Calculated properties

Calculations on SnMnCu2Se4 in I-4 with r²SCAN+rVV10 yield a total magnetic moment per atom of 0.0 μB/atom.

With r2SCAN, we obtain for AuCs3O in Pm-3m a total magnetic moment per atom of 0.0 μB/atom.

With r²SCAN+rVV10, we obtain for ThRbSbSe in R3m a total magnetic moment per atom of 0.0 μB/atom.

With PBE, we obtain for Ho2S3 in Pnma (remark: 4f moments left out) a total magnetic moment per atom of 0.0 μB/atom.

With r²SCAN+U, we obtain for VMnK2Br6 in P21/c a total magnetic moment per atom of 0.8 μB/atom.

Calculations on BeLi2B2O5 in C2221 with r2SCAN yield a total magnetic moment per atom of 0.0 μB/atom.

Calculations on Co2TlCl6 in P-31m with r²SCAN+U yield a total magnetic moment per atom of 0.6 μB/atom.

With r2SCAN, we obtain for beta-SbO2 in C2/c a total magnetic moment per atom of 0.0 μB/atom.

Calculations on Lu3B2C3 in Cmcm with r2SCAN yield a total magnetic moment per atom of 0.0 μB/atom.

Calculations on BiSbO3 in R-3 with r2SCAN yield a total magnetic moment per atom of 0.0 μB/atom.

With r2SCAN, we obtain for ThOF2 in P-3c1 a total magnetic moment per atom of 0.0 μB/atom.

With r2SCAN, we obtain for FeV3Zr2 in R-3m a total magnetic moment per atom of 0.2 μB/atom.

Calculations on orthorhombic BaF2 with PBE yield a total magnetic moment per atom of 0.0 μB/atom.

With r2SCAN, we obtain for lithiated spinel TiLiO2 a total magnetic moment per atom of 0.0 μB/atom.

With HSEsol, we obtain for Mg2BaLi2Te4 in C2/m a total magnetic moment per atom of 0.0 μB/atom.

Calculations on CoCu3O4 in Pmma with r²SCAN+U yield a total magnetic moment per atom of 0.0 μB/atom.

With r2SCAN, we obtain for AlHF4 in P21/c a total magnetic moment per atom of 0.0 μB/atom.

Calculations on Mn4KAsS3 in P4/mmm with r2SCAN yield a total magnetic moment per atom of 0.0 μB/atom.

Calculations on CaAl2Si2-type BaMg2As2 in P-3m1 with r²SCAN+rVV10 yield a total magnetic moment per atom of 0.0 μB/atom.

With r²SCAN+rVV10, we obtain for TcMoCl7 in P1 a total magnetic moment per atom of 0.0 μB/atom.

Calculations on Ca2N in P-3m1 with r²SCAN+rVV10 yield a total magnetic moment per atom of 0.0 μB/atom.

Calculations on TaNaCl6 in P312 with r²SCAN+rVV10 yield a total magnetic moment per atom of 0.0 μB/atom.

With r2SCAN, we obtain for Al3CdGd in I4mm a total magnetic moment per atom of 0.0 μB/atom.

With r2SCAN, we obtain for NaMo3S6 in P6322 (remark: the magnetic order is undecided) a total magnetic moment per atom of 0.0 μB/atom.